First-principles data

At the r2SCAN level, Sc5AlN6 (space group P2/m) shows a volume per atom of 11.0 Å^3/atom.